First-principles data

According to r2SCAN, Fe3Co4 in R-3m has a CIE 1976 lightness of 76, a CIELAB red-green coordinate a* of -1, a yellowness (b*) of 0.00 and a chroma in the CIE L*a*b* colour space of 1.
At the r²SCAN+U shifted to the HSE06 gap level, PbNi(SeO3)2 in Pnma shows a n_∞ of 2.06, a high-frequency relative permittivity of 4.23, a real refractive index (589 nm) of 2.11, a birefringence Δn at long wavelengths of 0.104, a Δn at 589 nm of 0.112 and an Abbe number of 29.
According to r²SCAN+rVV10, BaPtAs2 in Cm has a ħω_p of 0.98 eV, an rms Fermi velocity ⟨v_F²⟩^(1/2) of 3.10 ×10⁵ m/s, a figure of merit ρ_0λ of 169 ×10⁻¹⁶ Ω m², a lowest plasma frequency ω_p of 0.63 eV, a maximum plasma frequency of 1.18 eV and a ρλ product along the best axis of 119 ×10⁻¹⁶ Ω m².
At the r2SCAN level, Li7AuN2 in Cmmm shows an electron effective mass m_n* (density of states) of 0.33 mₑ, an effective density of states in the conduction band at 300 K of 4.7e+18 cm⁻³, an energy distance from the lowest conduction band to the next of 1.89 eV, a hole mass of 0.33 mₑ, a density-of-states mass m_d* for holes of 0.45 mₑ and an effective valence band density of states (300 K) of 7.6e+18 cm⁻³.
According to r2SCAN, EuPdSbO6 in P-31c has an electron effective mass m_n* (density of states) of 14 mₑ, an effective density of states in the conduction band at 300 K of 1.3e+21 cm⁻³, an E(next same-spin CB) − E(lowest CB) of 0.00 eV, a separation between the spin-up and spin-down conduction band minima of 1.79 eV, a hole mass of 5.3 mₑ and a density-of-states mass m_d* for holes of 4.2 mₑ.
At the r2SCAN level, Ag2BeGeSe4 in I-4 shows a splitting of the top two valence bands of 0.23 eV.
According to r²SCAN+rVV10, Hg3As2Br2 in P-1 has a Br 4p orbital occupancy per atom of 5.6 and a band center ε_4p − E_VBM of occupied Br states of -3.07 eV.
According to r2SCAN, K3NpO2F5 in I41/amd has a nearest-neighbour Np–O distance of 1.80 Å, a nearest-neighbour Np–F distance of 2.23 Å and a nearest-neighbour K–F distance of 2.49 Å.
According to r2SCAN, PtVS2 in P63/mmc has a volume per atom of 15.5 Å3/atom.
At the HSE06 level, Cs2Cu2P6O18·8H2O in P-1 shows a largest absolute integrated magnetization in any Cu atomic sphere of 0.80 Bohr magnetons.
At the r2SCAN level, La6RhIr2Au in R3 shows a worst-axis ρ_0λ of 39.0 ×10⁻¹⁶ Ω m².
At the r²SCAN+rVV10 level, K2CdZnAs2 in Ibam shows a nearest-neighbour Zn–As distance of 2.62 Å, a nearest-neighbour Cd–As distance of 2.77 Å and a nearest-neighbour K–As distance of 3.26 Å.